{"formula": "monoclinic Zr2TiSe3Te3", "sg": "#8", "case": "Br incorporated on the Se sublattice (next to 3 Zr), substituted fraction x = 1/9", "xc": "HSE06+D3(BJ)", "electronic density of states near the Fermi level (within about 0.4 eV) [states/eV per atom]": 0.252}
{"formula": "monoclinic titanium tin platinum sulfide TiSnPtS6", "sg": "#8", "case": "2D sheet, 2 ML", "xc": "HSEsol", "remark": "doubtful", "E_vac − E_CBM [eV]": 5.0}
{"formula": "trigonal silicon carbide (SiC)", "sg": "#156", "case": "Ir incorporated on the Si sublattice (site 5 of 5), substituted fraction x = 1/20", "xc": "LAK", "remark": "doubtful: the moment doesn't fit the electron count, so bands are partly filled on this k-mesh", "computed widest DOS gap near the Fermi level EF [eV]": 0.695, "computed E_gap (HOMO-LUMO) [eV]": 0.000, "experiment": "undoped SiC (4H, P63mc): band gap 3.2 eV (indirect)"}
{"formula": "rhombohedral Ca4MgIn3 intermetallic", "sg": "#166", "xc": "HSEsol", "electronic density of states near the Fermi level (within about 0.4 eV) [states/eV per atom]": 0.384}